First-principles data

Crystal & Space group & Case & Theory & Remark & Result \\
\hline
tungsten diphosphide & #36 & Se substitutional on W, 1 in 12 & r²SCAN & - & DOS near E_F (about ±0.4 eV) 0.171 states/eV per atom \\
calcium ruthenium phosphide CaRu₆P₄ & #187 & neutral P monovacancy (6-fold site), 33-atom cell & r²SCAN & - & DOS near E_F (about ±0.4 eV) 0.662 states/eV per atom \\
Zr₃CAs & #63 & P substitutional on As, 1 in 6 & HISS & - & DOS near E_F (about ±0.4 eV) 0.314 states/eV per atom \\
FeIr₄ intermetallic & #12 & Al substitutional on Fe, 1 in 6 & r²SCAN & - & DOS near E_F (about ±0.4 eV) 0.747 states/eV per atom; spin polarisation near the Fermi level 1.27 %; cell spin magnetic moment 3.572 μ_B; maximum local spin moment 3.234 μ_B \\
protactinium arsenide Pa₃As₄ & #220 & Sb substitutional on As, 1 in 16 & HSE06 & - & DOS near E_F (about ±0.4 eV) 0.998 states/eV per atom \\
TiNbFe₄ intermetallic & #216 & neutral Fe antisite on the Nb site, 24-atom cell & mBEEF & doubtful & DOS near E_F (about ±0.4 eV) 0.841 states/eV per atom; spin polarisation near the Fermi level -24.72 %; cell spin magnetic moment 31.89 μ_B; maximum local spin moment 3.196 μ_B \\
hexagonal niobium diboride & - & - & PBEsol+SOC & - & DOS near E_F (about ±0.4 eV) 0.345 states/eV per atom \\
MgZrGa₆ intermetallic & #123 & - & r²SCAN+SOC & - & DOS near E_F (about ±0.4 eV) 0.335 states/eV per atom \\
Co₂Ni₂Ru₃ intermetallic & #8 & - & HSE06 & - & DOS near E_F (about ±0.4 eV) 0.529 states/eV per atom; spin polarisation near the Fermi level -15.25 %; maximum local spin moment 2.112 μ_B \\
CoNi₂CuAl₄ intermetallic & #166 & neutral Cu monovacancy, 32-atom cell & r²SCAN+rVV10 & - & DOS near E_F (about ±0.4 eV) 0.351 states/eV per atom \\
diplatinum silicide & #139 & Ca substitutional on Pt, 1 in 16 & r²SCAN & - & DOS near E_F (about ±0.4 eV) 0.412 states/eV per atom \\
Ni₄Hf₈As₃P & #8 & - & GGA-PBEsol & - & DOS near E_F (about ±0.4 eV) 0.657 states/eV per atom; energy of mixing ΔE_mix (reference states: Hf₂NiP and Hf₂NiAs, both in space group P21/m) 1.901 meV/atom \\
FeCo₂Pt intermetallic & #99 & neutral Co monovacancy (next to 8 Co and 4 Fe), 32-atom cell & GGA-PBEsol & - & DOS near E_F (about ±0.4 eV) 1.028 states/eV per atom; spin polarisation near the Fermi level -48.35 %; cell spin magnetic moment 49.46 μ_B; maximum local spin moment 2.800 μ_B \\
MgSc₂Zn intermetallic & #123 & - & r²SCAN+D3(BJ) & - & DOS near E_F (about ±0.4 eV) 0.841 states/eV per atom \\
manganese iron silicide Mn₃FeSi₄ & #146 & neutral Fe monovacancy, 32-atom cell & HISS & - & DOS near E_F (about ±0.4 eV) 0.256 states/eV per atom; spin polarisation near the Fermi level -22.32 %; cell spin magnetic moment 36.39 μ_B; maximum local spin moment 3.202 μ_B \\
hafnium zirconium titanium nitride Hf₂ZrTiN₄ & #166 & - & r²SCAN+D3(BJ)-ATM & - & DOS near E_F (about ±0.4 eV) 0.327 states/eV per atom \\